Within ωB97M-V/SMD//B3LYP-D4, the second transition state for Si–N bond cleavage in SiF3-NHCH3 (SiCN cluster model) by H3PO4 in aqueous solution (3 further explicit waters, etchant at 1 mol/L, associative path; at this point: 2 H transfers) is found to have a Si-N Wiberg bond order (bond to the leaving group) of 0.73, an intrinsic atomic orbital charge on the central Si of 1.97 e and an intrinsic atomic orbital charge on the leaving N of -0.84 e.